## gas-phase electron-impact dissociative ionization TaHF + e⁻ → F⁺ + TaH + 2e⁻
r2SCAN-D4//ωB97X-D3(BJ) results
remark: not checked against measurements; includes a large, rough spin-orbit shift; a ground state's spin is unsure
thermochemical threshold E$_{th}$(0 K): 24.04 eV

## gas-phase dissociative ionization e⁻ + GeCl3(NHMe) → GeCl2(NHMe) + Cl⁺ + 2 e⁻
ωB97M-V//ωB97X-D3(BJ) results
remark: not checked against measurements
thermochemical threshold E$_{th}$(0 K): 16.82 eV

## dissociative electron attachment to gas-phase ZrHCl$_3$ yielding H⁻ and ZrCl$_3$
ωB97M-V//ωB97X-D3(BJ) results
remark: not checked against measurements
thermochemical threshold E$_{th}$(0 K): 2.15 eV

## ionizing collision of an electron with a free SiFBrI2 molecule producing SiFI2 + Br⁺ + 2e
ωB97M-V//ωB97X-D3(BJ) results
remark: not checked against measurements
thermochemical threshold E$_{th}$(0 K): 15.49 eV